Calculated properties

Mg2Sc6O (Fm-3m, #225) / GGA-PBEsol / Poisson's ratio (Voigt–Reuss–Hill average): 0.231 / polycrystalline longitudinal sound velocity: 6.363 km/s / isotropic aggregate V_S: 3.762 km/s / θ_D^el: 455.1 K
Ba3MgO (Pm-3m, #221) / GGA-PBEsol / Poisson's ratio (Voigt–Reuss–Hill average): 0.316 / polycrystalline longitudinal sound velocity: 3.178 km/s / isotropic aggregate V_S: 1.648 km/s / θ_D^el: 170.8 K
PbGeO3 (Pm-3m) / vdW-DF / Poisson's ratio (Voigt–Reuss–Hill average): 0.212 / polycrystalline longitudinal sound velocity: 5.270 km/s / isotropic aggregate V_S: 3.186 km/s / θ_D^el: 449.8 K
Fr2NaAlCl6 (Fm-3m, #225) / GGA-PBEsol / Poisson's ratio (Voigt–Reuss–Hill average): 0.261 / polycrystalline longitudinal sound velocity: 3.049 km/s / isotropic aggregate V_S: 1.735 km/s / θ_D^el: 190.7 K
Mg6Si2N (Fm-3m, #225) / BEEF-vdW / Poisson's ratio (Voigt–Reuss–Hill average): 0.242 / polycrystalline longitudinal sound velocity: 7.112 km/s / isotropic aggregate V_S: 4.149 km/s / θ_D^el: 532.6 K
VPd12 (Im-3, #204) / HSE / Poisson's ratio (Voigt–Reuss–Hill average): 0.369
Nb3Ni (Pm-3n) / SevenNet-0 (machine-learned potential) / Poisson's ratio (Voigt–Reuss–Hill average): 0.395 / polycrystalline longitudinal sound velocity: 5.293 km/s / isotropic aggregate V_S: 2.203 km/s / θ_D^el: 290.6 K
RuPdGaAl (F-43m, #216) / GGA-PBEsol / Poisson's ratio (Voigt–Reuss–Hill average): 0.338
Ni2Pd4AgBi (P4/mmm) / GGA-PBEsol / Poisson's ratio (Voigt–Reuss–Hill average): 0.376 / polycrystalline longitudinal sound velocity: 4.359 km/s / isotropic aggregate V_S: 1.945 km/s / θ_D^el: 265.5 K
Mg2C (Fm-3m, #225) / SG4 / Poisson's ratio (Voigt–Reuss–Hill average): 0.163 / polycrystalline longitudinal sound velocity: 9.063 km/s / isotropic aggregate V_S: 5.753 km/s / θ_D^el: 795.8 K
Mg2Rh6C (Fm-3m) / GGA-PBEsol / Poisson's ratio (Voigt–Reuss–Hill average): 0.298 / polycrystalline longitudinal sound velocity: 6.107 km/s / isotropic aggregate V_S: 3.277 km/s / θ_D^el: 459.7 K
Mn9SiGe2 (P-3m1, #164) / GGA-PBEsol / Poisson's ratio (Voigt–Reuss–Hill average): 0.352 / polycrystalline longitudinal sound velocity: 6.321 km/s / isotropic aggregate V_S: 3.020 km/s / θ_D^el: 449.1 K
TaRhNi4 (F-43m, #216) / GGA-PBEsol / Poisson's ratio (Voigt–Reuss–Hill average): 0.294 / polycrystalline longitudinal sound velocity: 5.946 km/s / isotropic aggregate V_S: 3.210 km/s / θ_D^el: 468.5 K
MnPd4Pt (C2/m, #12) / r²SCAN (remark: not the ground state) / Poisson's ratio (Voigt–Reuss–Hill average): 0.348 / polycrystalline longitudinal sound velocity: 4.592 km/s / isotropic aggregate V_S: 2.215 km/s / θ_D^el: 300.9 K
NbRuCu4 (F-43m) / GGA-PBEsol / Poisson's ratio (Voigt–Reuss–Hill average): 0.325
SrRhAs (P213, #198) / GGA-PBEsol / Poisson's ratio (Voigt–Reuss–Hill average): 0.400 / polycrystalline longitudinal sound velocity: 4.061 km/s / isotropic aggregate V_S: 1.655 km/s / θ_D^el: 197.0 K
Sc6In2N (Fm-3m) / GGA-PBEsol / Poisson's ratio (Voigt–Reuss–Hill average): 0.225 / polycrystalline longitudinal sound velocity: 5.647 km/s / isotropic aggregate V_S: 3.363 km/s / θ_D^el: 411.0 K
TaMo2 (Fd-3m, #227) / PET-OMAD-S (machine-learned potential) / Poisson's ratio (Voigt–Reuss–Hill average): 0.382 / polycrystalline longitudinal sound velocity: 4.994 km/s / isotropic aggregate V_S: 2.179 km/s / θ_D^el: 287.4 K
V3CrPt4 (I4/mmm, #139) / r²SCAN (remark: doubtful) / Poisson's ratio (Voigt–Reuss–Hill average): 0.253 / polycrystalline longitudinal sound velocity: 5.132 km/s / isotropic aggregate V_S: 2.950 km/s / θ_D^el: 402.0 K
In6Al2PtO8 (Fm-3m, #225) / SevenNet-l3i5 (machine-learned potential) / Poisson's ratio (Voigt–Reuss–Hill average): 0.373 / polycrystalline longitudinal sound velocity: 5.025 km/s / isotropic aggregate V_S: 2.258 km/s / θ_D^el: 306.6 K
L12 MgPt3 / LDA / Poisson's ratio (Voigt–Reuss–Hill average): 0.309 / polycrystalline longitudinal sound velocity: 4.588 km/s / isotropic aggregate V_S: 2.412 km/s / θ_D^el: 327.9 K
Ti6W3Co2Ni (Cmmm) / r²SCAN / Poisson's ratio (Voigt–Reuss–Hill average): 0.352 / polycrystalline longitudinal sound velocity: 5.312 km/s / isotropic aggregate V_S: 2.541 km/s / θ_D^el: 348.8 K
ordered Cs0.5Li0.5Br (Immm, #71) / GGA-PBEsol (remark: doubtful) / Poisson's ratio (Voigt–Reuss–Hill average): 0.312 / isotropic aggregate V_S: 1.353 km/s / θ_D^el: 140.5 K
PdTl2Cl6 (Fm-3m, #225) / GGA-PBEsol / Poisson's ratio (Voigt–Reuss–Hill average): 0.305 / polycrystalline longitudinal sound velocity: 2.450 km/s / isotropic aggregate V_S: 1.298 km/s / θ_D^el: 147.7 K